| crystal | symmetry | system | theory | remark | result | measured |
|---|---|---|---|---|---|---|
| cubic Ca₈PN₄(001) surface | #216 | 5.2 Å film | DFT (PBEsol) | - | N(E) within ~0.2 eV of E_F 0.222 states/eV per atom | - |
| Ca2Co4Ga5Ge | P1 | far pair | DFT-LDA | doubtful: it includes the strain energy of another functional's geometry | energy of the pair relative to the two isolated defects -0.144 eV | - |
| tetragonal Mg₂Zn₃S₅ (magnesium zinc sulfide) | #119 | (100) surface, 5.8 Å film | r²SCAN+D3(BJ) | - | E_surf 0.77 J m-2 | - |
| MgGeN2 | I-42d | (110) surface, 8.3 Å film | rMS-RPBEl | - | electron affinity (EA) 3.06 eV | - |
| intermetallic Au₅Ag₆Ga | - | slab cut parallel to the (001) plane, about 12 Å thick ({110} on the underlying tetragonal axes) | BEEF-vdW | - | workfunction 4.80 eV | - |
| tetragonal intermetallic Zr₂TaRh | #123 | neutral Zr_Ta defect, 32-atom cell, from the pure elements | MACE-MPA-0 (machine-learned potential) | - | defect formation energy -0.02 eV | - |
| monoclinic Fe₂Tb₂CSi₂(010) surface | #12 | 3.9 Å film | MACE-MPA-0 (machine-learned potential) | - | E_surf 1.80 J m-2 | - |
| Fe3CoPt4Ni6 | Pm | - | MACE-MPA-0 (machine-learned potential) | - | enthalpy of mixing ΔH_mix from the R3̄m end members Co₂Pt₂Ni₃ and Fe₂Pt₂Ni₃ -5.063 meV/atom | - |
| orthorhombic intermetallic Rh₄Pd(001) surface | #71 | 6.7 Å film | DFT (r2SCAN) | - | workfunction 4.61 eV | - |
| PtNiCu3 | C2 | - | DFT (r2SCAN) | - | lattice parameter along the a axis 4.413 Å; lattice constant b 12.95 Å; unit-cell edge length c 2.653 Å | - |
| rhombohedral Cr₂Pd₂C (chromium palladium carbide) | #166 | - | MACE-MPA-0 (machine-learned potential) | - | min. optical phonon freq. at Γ (imag. as negative) 60.64 cm⁻¹ | - |
| tetragonal ZnY₆GeN₈ | #111 | neutral V_N defect (next to 1 Ge), 32-atom cell | hybrid DFT (HSE06) | - | calculated electronic gap between occupied and empty levels 0.594 eV; M_tot per cell 1 μ_B; max. atomic spin moment m_s 0.069 μ_B | - |
| tetragonal Cr₂CoB₂ (chromium cobalt boride) | #127 | - | r²SCAN+rVV10 | - | magnetization M 0.92 μB per atom | - |
| Ga₄N₃P | - | slab cut parallel to the (112̄0) plane, about 8 Å thick (on the ordered crystal's own axes), with As for the outermost P | hybrid DFT (HSE06) | - | E_vac − E_VBM 5.17 eV | - |
| MnB | Cmcm | (100) surface, 5.8 Å film | hybrid DFT (HSE06) | - | calculated band-gap energy 0.00 eV | bulk MnB (Pnma): band gap 0 eV (a metal, no gap) |
| Y2Cu3Ga2 | C2/m | - | DFT (r2SCAN) | - | N(E) within ~0.4 eV of E_F 0.486 states/eV per atom; shear modulus (VRH average) 42.33 GPa; VRH Young's modulus 109.9 GPa; Hill-averaged Poisson ratio 0.298; isotropic aggregate V_P 4.664 km s⁻¹; polycrystalline transverse sound velocity 2.502 km s⁻¹ | - |
| triclinic Hg₂Cd₃STe₄ | #1 | Al_Cd defect (next to 4 Te), 1 in 9 | DFT (PBEsol) | doubtful | energy of substitution 0.40 eV | - |
| ScAg3Zn2 | P63/mmc | Zr substituting for Sc, 1 in 6 | hybrid DFT (HSE06) | - | N(E) within ~0.4 eV of E_F 0.434 states/eV per atom | - |
| hexagonal intermetallic CaAu₂In | #194 | Ga_In defect, 1 in 8 | DFT (PBEsol) | - | N(E) within ~0.4 eV of E_F 0.385 states/eV per atom | - |
| stannite Cu2HgSnSe4 | I-42m | Pt substituting for Cu, 1 in 8 | vdW-DF2 | - | calculated electronic gap between occupied and empty levels 0.000 eV | - |
| tetragonal Cs₂PdHgCl₆ (cesium palladium mercury chloride) | #139 | - | hybrid DFT (HSE06) | - | calculated band-gap energy 2.89 eV | - |
| monoclinic Pd₂GeSi(100) surface | #4 | 14.8 Å film | DFT-LDA | - | workfunction 4.83 eV | - |
| MoGeSi | P4/mmm | (110) surface, 6.9 Å film | DFT-LDA | - | N(E) within ~0.2 eV of E_F 0.744 states/eV per atom | - |
| tetragonal intermetallic MoCo₂Pt | #119 | - | MACE-MPA-0 (machine-learned potential) | - | bulk modulus 257 GPa | - |